Q: What does RPBE//rev-vdW-DF2 give for the reaction Ru(Me-amd)2(CO)2* → Ru(CH3NC(CH3)NCH2)(Me-amd)(CO)2* + H* on Ru(0001) (Me-amd: N,N'-dimethylacetamidinate)?
A: The forward activation barrier from the adsorbed reactant is 0.46 eV and the transition-state energy relative to the gas-phase reactant is -0.32 eV.

Q: What does rev-vdW-DF2 give for surface decomposition of Al(CH3)2F* to Al(CH3)2* + F* on the Al termination of NiAl(100) (remark: this method missed its lab check)?
A: The forward activation barrier from the adsorbed reactant is 0.47 eV and the transition-state energy relative to the gas-phase reactant is -1.34 eV.

Q: What does rev-vdW-DF2 give for SiH2Cl2* dissociation to SiHCl2* and H* on the Co/Si-terminated CoSi(100) surface at a preadsorbed PF3 coverage of 4.3 nm⁻² (surface cell area 1.17 nm²) (remark: this method missed its lab check on clean surfaces' barriers)?
A: The forward activation barrier from the adsorbed reactant is 0.15 eV, the E_TS − E(separately adsorbed products) is 0.26 eV, the transition-state energy relative to the gas-phase reactant is -0.73 eV and the E_TS(covered) − E_TS(clean), both relative to the gas phase is 0.63 eV.

Q: What does RPBE//rev-vdW-DF2 give for the reaction Co(iPr-dad)2* → Co(CH3CH(CH3)NCHCNCH(CH3)CH3)(iPr-dad)* + H* on Si-terminated CoSi2(111) precovered with 4.0 CH3 per nm² (1.49 nm² cell, iPr-dad: 1,4-diisopropyl-1,4-diazabutadiene) (remark: the layer rearranges into a higher form than its reference, and a lower one may exist; the reactant is unbound in this method, so this means little)?
A: The forward activation barrier from the adsorbed reactant is 1.42 eV.

Task: estimate the r2SCAN+rVV10//rev-vdW-DF2 result for the reaction CH3N(C)CHCHO* → CH3N(C)CHCO* + H* on Co(0001) (remark: the same calculation in rev-vdW-DF2 missed its lab check).
Answer: forward activation barrier from the adsorbed reactant 0.77 eV

Q: What does rev-vdW-DF2 give for the reaction Cu(cyclo[CCH2CH2CHCHCH2CH2CH])* → Cu* + cyclo[CCH2CH2CHCHCH2CH2CH]* on Al/Cu-terminated θ-CuAl2(101) (remark: this method missed its lab check; the saddle has no imaginary mode on a rigid slab; the saddle is mainly another motion than the bond's breaking)?
A: The forward activation barrier from the adsorbed reactant is 0.24 eV.

Q: What does RPBE//rev-vdW-DF2 give for the elementary step CH3C(C)CH2* → CH2C(C)CH2* + H* on D0₂₃-type ZrAl3(110) with Al termination?
A: The forward activation barrier from the adsorbed reactant is 1.18 eV.

Task: estimate the r2SCAN+rVV10//rev-vdW-DF2 result for the bond scission of adsorbed CH3CH2CH2CH2 that gives CH3CH2CH2CH* and H* on rhodium (100) (remark: the same calculation in rev-vdW-DF2 missed its lab check).
Answer: forward activation barrier from the adsorbed reactant 0.28 eV